Calculated properties

Calculations on MoAuSe4 in P2/m with GGA-PBEsol yield a volume per atom of 22.1 Å³ per atom.

Calculations on SnB2O3Br2 in P31m with HSE yield a me* of 1.40 m_e.

Calculations on Na2POF5 in Imm2 with PBEsol+U yield a volume per atom of 14.5 Å³ per atom.

With GGA-PBEsol, we obtain for Mg2CdZnTe3Se in Pmm2 (remark: doubtful) an average high-frequency dielectric constant of 6.979 and a long-wavelength index of refraction (isotropic average) of 2.642.

With HSE, we obtain for CrB4 in Immm (biaxially strained by -0.8% in the (001) plane) a calculated energy band gap of 0.00 eV.

Calculations on CaPd3B in P4mm (under +4.5% shear between [001] and [110]) with GGA-PBEsol (remark: without LO-TO splitting) yield a highest-frequency Γ mode without LO–TO splitting of 529 cm⁻¹.

With SevenNet-l3i5+D3(BJ) (machine-learned potential), we obtain for MgCdZnSe3 in R3m a bulk modulus K of 51 GPa.

With PET-MAD-S 1.6 (machine-learned potential), we obtain for Sr2ScLaIr in P4/mmm a lowest q = 0 optical phonon frequency ν_opt (minus sign if imaginary) of 52.32 cm⁻¹.

With r²SCAN, we obtain for BaSrSn2Se4 in P2/m a lowest q = 0 optical phonon frequency ν_opt (minus sign if imaginary) of -38.46 cm⁻¹, an average high-frequency dielectric constant of 8.351 and a long-wavelength index of refraction (isotropic average) of 2.890.

Calculations on HgGa4P4Se in R3m ((0001)-plane biaxial strain: +1.5%, cell clamped out of plane) with r²SCAN (remark: without LO-TO splitting) yield a highest-frequency Γ mode without LO–TO splitting of 369 cm⁻¹.

With r²SCAN, we obtain for NbTiGe in I4/mmm (same cell size and shape as NbNiGe) an average nearest-neighbour interatomic distance of 2.491 Å and a mean Ti-site bond distance (CN = 12) of 2.662 Å.

Calculations on Ti2FeIr2PdAl2 in P-4m2 ((001)-plane biaxial strain: +2%, cell clamped out of plane) with GGA-PBEsol (remark: without LO-TO splitting) yield a highest-frequency Γ mode without LO–TO splitting of 328 cm⁻¹.

Calculations on InAlS3 in R3m (+0.75% biaxial strain in the (0001) plane) with r²SCAN+D3(BJ) yield a volume per atom of 21.9 Å³ per atom.

With r²SCAN+D3(BJ)-ATM, we obtain for BaCaBO3F in P-6 a calculated energy band gap of 3.86 eV.

Calculations on Tl2PtBr5Cl in I4mm with GGA-PBEsol yield a ΔEf of -0.73 eV per atom.

Calculations on W4SiC3 in Fmm2 with LDA yield a density of states N(E) averaged over approximately EF ± 0.4 eV of 0.262 states/eV per atom.

Calculations on InB4PSb2As2 in P1 with r²SCAN yield an ε(0) of 13.2.

With HSE, we obtain for ZrVNiSi3 in Amm2 a calculated energy band gap of 0.00 eV.

With GGA-PBEsol, we obtain for NaCdAs in F-43m a bulk modulus K of 44 GPa.

Calculations on FrCsAgInCl6 in F-43m with GGA-PBEsol (remark: without LO-TO splitting) yield a highest-frequency Γ mode without LO–TO splitting of 272 cm⁻¹.

Calculations on In4S4TeSe in Imm2 with DD-r²SCANH yield a calculated minimum direct band gap of 3.112 eV.

With GGA-PBEsol, we obtain for BaRhGeSi2 in I4mm a ΔEf of -0.63 eV per atom.

With GGA-PBEsol, we obtain for K2SnH6 in Fm-3m a ΔEf of -0.02 eV per atom.

With HSE, we obtain for LiRhSe2 in R3m a ΔEf of -0.93 eV per atom.

Calculations on Ti2HfMoC4 in P2/m (same cell size and shape as Ti2WMoC4) with HSE yield a density of states N(E) averaged over approximately EF ± 0.2 eV of 0.286 states/eV per atom.

Calculations on Cs2HgTe2 in I4/mmm with rMGGAC yield an energy at which optical absorption first reaches 10 per micrometre of 3.381 eV, an optical reflectivity at a wavelength of 589 nm of 11.52 %, a n(589 nm) of 2.027, an extinction coefficient at 589 nm of 0.000, a n(193 nm) of 1.646 and an extinction coefficient at 193 nm of 1.146.

Calculations on Ag3PSe4 in P-43m with GGA-PBEsol yield a Poisson's ratio (Voigt–Reuss–Hill average) of 0.409, a polycrystalline P-wave velocity of 3.555 km/s, an aggregate shear-wave velocity VS of 1.394 km/s and a Debye characteristic temperature from elastic data of 162.4 K.

Calculations on Ba4AsSe2F in P2/m with r²SCAN (remark: doubtful) yield a me* of 0.42 m_e.

Calculations on AgCd2Ga in R3m with LDA yield a density of states N(E) averaged over approximately EF ± 0.2 eV of 0.288 states/eV per atom and a mean Fermi speed of 9.977 10⁵ m/s.

Calculations on TaNb2Si2 in P4/mbm with HSE yield a density of states N(E) averaged over approximately EF ± 0.4 eV of 0.422 states/eV per atom, a G_VRH of 129.2 GPa, a Young's modulus E in the Hill approximation of 323.4 GPa, an elastic stiffness c11 of 381.2 GPa, an elastic stiffness c12 of 167.7 GPa and an elastic stiffness c13 of 134.1 GPa.

With MACE-MPA-0 (machine-learned potential), we obtain for IrPtAl2 in P4/mmm an elastic stiffness c44 of 83.73 GPa, a Poisson's ratio (Voigt–Reuss–Hill average) of 0.344, a polycrystalline P-wave velocity of 5.279 km/s, an aggregate shear-wave velocity VS of 2.571 km/s and a Debye characteristic temperature from elastic data of 355.3 K.

Calculations on Ca4Co in Pm-3m with PET-OMat-S (machine-learned potential) yield a ΔEf of 0.14 eV per atom.